Calculations on the (110) surface of Mg4Ag5Bi in P4/mmm (9.5 Å film) with PET-OMat-S (machine-learned potential) yield a surface formation energy of 0.67 J/m².
With HSE06 hybrid DFT, we obtain for the (010) surface plane of Bi1 Cl1 O2 Sr1 in P2_1/m, monoclinic (4.2 Å film) an electron affinity χ of 2.36 eV.
Calculations on a neutral Cl monovacancy (VCl) (site 1 of 2) in Cl6 K2 Sb1 Tl1 in R3, rhombohedral (30-atom cell) with mBEEF yield a M_tot per cell of 1.001 Bohr magnetons and a maximum local spin moment of 0.366 Bohr magnetons.
With GFN1-xTB (tight binding), we obtain for C1 Ge4 Si5 in I-4, tetragonal an atomic volume of 19.9 Å³ per atom.
With DFT (PBEsol), we obtain for the (11-20) surface of MgNi4P2 in R-3m (5.6 Å film) a work function of 4.67 eV.
Calculations on intermetallic CaMg2Cu2 in I4/mmm, tetragonal with DFT (PBEsol) (remark: without LO-TO splitting) yield a highest phonon wavenumber at q = 0 (without LO–TO splitting) of 298 1/cm.
Calculations on the (100) surface plane of tantalum molybdenum silicide TaMoSi in Pnma, orthorhombic (13.6 Å film) with BEEF-vdW (remark: doubtful: it includes the strain energy of another functional's geometry) yield a surface formation energy of 3.16 J/m².
Calculations on a neutral Rh monovacancy (VRh) in intermetallic Mg2TiRh4In in P4/mmm, tetragonal (32-atom cell, from the pure elements) with HSE06 hybrid DFT (remark: doubtful: it includes the strain energy of another functional's geometry) yield a formation enthalpy of 2.34 eV.